DFT results

ordered GaTe$_{0.5}$Se$_{0.5}$ in R3m, rhombohedral, (0001)-plane biaxial strain: -3.6% by rev-vdW-DF2 (remark: without LO-TO splitting) → maximum zone-center phonon frequency (no LO-TO splitting) 295 cm-1
LiBaBi in P-62m, -1% uniaxial strain along [0001] by PBE+D3(BJ) → E$_{strain}$ 0.503 meV/atom, axial stress under uniaxial loading (tensile positive) -0.476 GPa